formation of [Ga(H$_{3}$SiO$_{4}$)(H$_{2}$O)$_{5}$]²⁺ from [Ga(H$_{2}$O)$_{6}$]³⁺ and H$_{3}$SiO$_{4}$⁻ in aqueous solution with release of H$_{2}$O, ligand, in any protonation state: silicate; PBE0-D3(BJ)/SMD//B3LYP-D4 with no outer waters (remark: the same calculation in ωB97M-V/SMD missed its lab check; the method's mean absolute error on like measurements is 8.8 log units); log10 of the binding constant at 25 °C 20.4
gas-phase unimolecular decomposition of the SiOI cation to SiI + O⁺; ωB97M-V//ωB97X-D3(BJ) (remark: not checked against measurements); dissociation energy at 0 K 10.69 eV
N on O's site with added F near the interface of amorphous Al2O3 on amorphous InGaZnO4, 2.5 Å into the amorphous InGaZnO4 from interface 1; DFT-HSE06 (remark: one site in one model; the glass itself may hold the carrier; includes a wider rearrangement of the stack; an unsure charge correction; this method missed its lab check); transition level above valence band of amorphous InGaZnO4 (+1/-2) 2.00 eV
(001) facet of θ-CuAl$_{2}$, Al-terminated, with adsorbed CH$_{3}$C, in-plane cell area 1.46 nm²; rev-vdW-DF2; work function (0.7 per nm²) 4.05 eV; mean Bader charge per adsorbate (0.7 per nm²) -1.98 e; work function (2.7 per nm²) 4.06 eV; mean Bader charge per adsorbate (2.7 per nm²) -2.03 e
reaction Ti(N(CH3)2)2(Cp)* → Ti(N(CH3)2)2* + (Cp)* on Al-terminated γ-TiAl(110); rev-vdW-DF2 (remark: this method missed its lab check; the saddle has no imaginary mode on a rigid slab; DFT didn't follow the whole path); activation barrier from the adsorbed reactant 1.42 eV
InGaZnO4 (P2/m), Hg on Ga's site, with its cations ordered, in its lowest form at each charge; DFT-HSE06 (remark: the supercell may bias an open shell's anisotropy; not checked against measurements); transition level above the valence band top at a hydrostatic volume change of -1.5% (0/-1) 1.218 eV; transition level above the valence band top at a hydrostatic volume change of +1.5% (0/-1) 1.174 eV; transition level above the valence band top at -2% biaxial strain in the (001) plane (0/-1) 1.213 eV; transition level above the valence band top at +2% biaxial strain in the (001) plane (0/-1) 1.145 eV; transition level above the valence band top at -1% strain under uniaxial stress along [100] (0/-1) 1.185 eV; transition level above the valence band top at +1% strain under uniaxial stress along [100] (0/-1) 1.209 eV
gaseous HfCl3(OPh), name: trichloro(phenoxo)hafnium; ωB97M-V//ωB97X-D3(BJ); C 2p share of the orbital emptied by vertical ionization 81 %; O 2p share of the orbital emptied by vertical ionization 13 %; root-mean-square radius of the orbital emptied by vertical ionization 2.0 Å
3C-SiC (F-43m), platinum hopping between interstitial positions, path: the lowest for long-range travel, charge 0; DFT-PBEsol (remark: not checked against measurements); migration barrier 2.04 eV; migration volume (positive if pressure raises the barrier) 0.3 Å³; slope of the migration barrier with tensile biaxial strain in the (001) plane (minimum over orientations) -74 meV/%; slope of the migration barrier with tensile biaxial strain in the (001) plane (maximum over orientations) 28 meV/%; slope of the migration barrier with tensile strain under uniaxial stress along [110] (minimum over orientations) -168 meV/%; slope of the migration barrier with tensile strain under uniaxial stress along [110] (maximum over orientations) 89 meV/%
freestanding (110)-oriented film of GeO$_{2}$ in the α-PbO$_{2}$ structure (Pbcn, 3 cation layers thick), indexed with a = 4.3 Å, b = 5.3 Å, c = 4.8 Å, no adsorbates; r2SCAN+rVV10 (remark: this method missed its lab check); change from the bulk in the spacing between cation layers 1 and 2 (counted from the surface, mean of both faces) -1.0 %
reaction Ti(CH3CH(CH3)O)(NH2)* → Ti(CH3CH(CH3)O)* + NH2* on N/Ti-terminated TiN(100); RPBE//rev-vdW-DF2 (remark: this method puts whole depositions too far uphill); reaction energy (each species adsorbed separately) 1.83 eV
missing In atom with 3 H atoms added, near the boundary of amorphous Al$_{2}$O$_{3}$ on amorphous In$_{3}$GaZn$_{2}$O$_{8}$, 2.3 angstroms inside the In$_{3}$GaZn$_{2}$O$_{8}$ (amorphous) from interface 1; DFT-HSE06 (remark: one site in one model; the defect moves or rebonds away from this site; not checked against measurements); passivation reaction energy (negative if exothermic) exchanging atoms with H2 molecules (Fermi level at mid-gap of amorphous In3GaZn2O8) -6.48 eV
α-Ga2O3 (R-3c), Sb on Ga's site, neutral, 1e20 defects/cm³, averaged over directions; r2SCAN + T-matrix and Boltzmann transport (remark: this method missed its lab check); lattice thermal conductivity at 200 K 22.1 W/(m K); lattice thermal conductivity at 400 K 10.5 W/(m K); lattice thermal conductivity at 600 K 7.02 W/(m K)
the aqueous cleavage of the Si-O bond of Si(OH)2-O in the ring Si(OH)2O(Si(OH)2O) (a cluster model of strained SiO2) by HF, 3 further explicit waters, etchant at 1 mol/L, associative path; r2SCAN-D4/SMD//B3LYP-D4 (remark: this method missed its lab check; in ωB97M-V/SMD it lies below a neighboring minimum, so is no barrier from that side); Gibbs energy of the second transition state relative to the separated reactants (Si-O breaks and H transfer, 25 °C) -35.1 kJ/mol
Si, interstitial hafnium atom (Hf$_{i}$), charge +1, spin 3/2, about Td symmetry, nucleus: Hf with 10 Si at 2.51 to 2.80 Å, part of the defect and with the most spin; r2SCAN on HSE06 geometries (remark: hardly checked against measurements for such a metal; the orbital term is left out, and may be large; the isotropic part lacks core polarization); isotropic ¹⁷⁷Hf hyperfine coupling a 5.92 MHz; axial ¹⁷⁷Hf hyperfine coupling b (A∥ = a + 2b) 0.00 MHz
(101) surface of α-cristobalite SiO$_{2}$ with a single-silanol density of 4.9 nm⁻², O atom (bonded to C and Al) of intact adsorbed Al(OMe)3, coverage 0.61 × 10¹⁴ cm⁻²; r2SCAN ΔSCF on r2SCAN+rVV10 geometries (remark: its lab check passed, but had no case like this); core-level O 1s binding energy (from the vacuum level of the adsorbate-free surface, calibrated to one measured line) 536.78 eV; core-level O 1s binding-energy shift (relative to the substrate's own line) -1.19 eV; initial-state part of the O 1s shift (relative to the substrate's own line) -1.51 eV; final-state (screening) part of the O 1s shift (relative to the substrate's own line) 0.32 eV
gas-phase reaction SiH2Me2 → SiH2Me + Me; PBE0-D3(BJ); bond dissociation enthalpy at 298 K 364.2 kJ/mol; reaction entropy at 298 K and 1 bar 166 J/(mol K)
unpassivated Rh(111) surface, reaction SiH2Cl* → SiH2* + Cl* (further dissociation; following SiH2Cl2 → SiH2Cl* + Cl*; the grafted Si is bonded to three Rh of the surface), A = 0.99 nm² per surface cell; RPBE//r2SCAN+rVV10 (remark: not checked against measurements; its electronic state is in doubt; r2SCAN+rVV10's magnetism here may be an artefact); activation barrier (from the start of the path) 0.12 eV; reverse barrier 0.38 eV
*CHCHCHCO + *O → *CCHCHCO + *OH on Ru(0001); harmonic transition-state theory on r2SCAN+rVV10//rev-vdW-DF2 (remark: the same calculation in rev-vdW-DF2 missed its lab check on barriers); log10 of the forward rate constant in s⁻¹ (200 °C, per site at unit coverages) -2.6; log10 of the forward rate constant in s⁻¹ (300 °C, per site at unit coverages) 0.2; log10 of the forward rate constant in s⁻¹ (400 °C, per site at unit coverages) 2.2; log10 of the backward rate constant in s⁻¹ (300 °C, per site at unit coverages) 3.2
amorphous Al$_{2}$O$_{3}$ film surface with an areal OH density of 7.2/nm², reaction [C2H3O2]* + MoCp2H2 → H* + [C2H3O2]MoH(C5H5)2* (MoCp2H2 = bis(cyclopentadienyl)dihydridomolybdenum) at a full inhibitor layer of acetic acid (bound by AcOH + OH* → C2H3O2* + H2O; 5.4 per nm²), in-plane cell area 1.11 nm², pressure of the gas 10 Pa; transition-state theory on rev-vdW-DF2//r2SCAN+rVV10 (remark: not checked against measurements; a higher saddle may lie on the way; an unconfirmed saddle; one patch of a glass that a learned potential made; other bonds change too; the reference layer relaxed to a lower form; the slab has a lower form; with estimated vibrations); Arrhenius activation energy of the reaction from the adsorbed state (250 °C) 3.36 eV; log10 of the rate constant of the reaction from the adsorbed state in s⁻¹ (250 °C) -20.1; log10 of the reverse rate constant in s⁻¹ (250 °C) -1.3; log10 of the forward rate per site in s⁻¹, ignoring the reverse reaction (250 °C) -28.9
non-crystalline In-Ga oxide of metal composition In:Ga = 1:1, Ga atom (bonded to 5 O; 3.19 Å from the defect) at an O vacancy holding two H (charge 0; as two H on metals; the missing O was bonded to 2 In and 1 Ga; nearest metals Ga at 1.9 Å, In at 2.1 Å, In at 2.2 Å, Ga at 3.6 Å and In at 3.7 Å); LAK on r2SCAN geometries (remark: such values missed their lab check; a learned potential made the glass); quadrupole coupling C_Q of ⁷¹Ga 10.2 MHz
AlPt (P2$_{1}$3), self-supporting film (orientation (100), thickness 2.93 nm), 24 atomic layers, both surfaces Al/Pt-terminated and cut 0.92 Å above the next Al/Pt plane, T = 300 K, transport along the lower-conductivity in-plane <100> direction; PBEsol + non-self-consistent spin-orbit coupling on rescaled r2SCAN geometries (remark: not checked against measurements); ballistic conductance per width 6.04 G₀/nm; ballistic conductance per cross-sectional area 0.160 ×10¹⁵ S/m²; ratio to the bulk's ballistic conductance per area 0.811; ratio to the bulk's conductivity (at the same constant relaxation time) 0.825
the gas-phase dissociative electron attachment e⁻ + TiCl4(NH3) → TiCl3(NH3)⁻ + Cl; B2GP-PLYP-D3(BJ)//ωB97X-D3(BJ) (remark: not checked against measurements); thermochemical threshold energy at 0 K 2.00 eV
the gas-phase dissociative ionization e⁻ + VO(OH)2 → V(OH)2⁺ + O + 2 e⁻; r2SCAN-D4//ωB97X-D3(BJ) (remark: not checked against measurements); thermochemical threshold energy at 0 K 14.16 eV
Mo-site Si in free-standing 2H-MoS$_{2}$ single layer; DFT-HSE06 (remark: not checked against measurements); formation energy when neutral (from diamond-structure Si and bcc Mo) 4.42 eV